ScHfPtPd [F-43m, #216], neutral Pt antisite on the Hf site (PtHf), vs. pure elements, 32 atoms/cell | PET-OMAD-S (machine-learned potential) | E_form: -0.8 eV
HfTaFe4 [P-3m1, #164], neutral Ta antisite on the Fe site (TaFe) (site 3 of 3), vs. pure elements, 36 atoms/cell | DFT-PBEsol (remark: doubtful) | E_form: 0.9 eV
SrY2Ni4Ga2 [C2/m], neutral Ni vacancy (8-fold site), 27-atom cell, from the pure elements | SevenNet-0 (machine-learned potential) | E_form: 0.7 eV
ordered NbAs0.375P0.625 [Cmm2, #35], neutral Nb vacancy (VNb) (site 3 of 5), vs. pure elements, 32 atoms/cell | DFT-PBEsol | E_form: 4.9 eV
TiPd4Al3 [R-3m], neutral Al vacancy (site 2 of 2), 32-atom cell, from the pure elements | PET-OMat-S (machine-learned potential) | E_form: 1.9 eV
Hf2Zr2NbS10 [P-3m1, #164], neutral Nb self-interstitial (Nb_{i}), vs. pure elements, 45 atoms/cell | SG4 (remark: doubtful: it includes the strain energy of another functional's geometry) | E_form: -0.3 eV
CsTe2O6 [Fd-3m], neutral H interstitial, 36-atom cell, from the pure elements | DFT-r2SCAN (remark: doubtful: the cells may differ in a second way, such as a distortion that only some of them made, so their differences needn't come from the stated change) | E_form: -0.1 eV
Ti2Pd3Te8Se2 [P3m1], neutral Te vacancy (site 8 of 8), 45-atom cell, from the pure elements | optB88-vdW (remark: doubtful: it includes the strain energy of another functional's geometry) | E_form: 1.6 eV